DFT results

thermal ALD of Mo on Mo(110) using MoCl4 and SiH4 (doses: 10 Pa for 2 s then 100 Pa for 10 s, with 5 s purges) was studied in a mean-field microkinetic model on rev-vdW-DF2 (worse than guessing on published processes) (remark: this model missed its lab check; some by-products' volatility is assumed; self-limited growth, with solid Mo3Si favoured), where its net Mo deposition per ALD cycle at 300 °C equals 8.0 atoms/nm².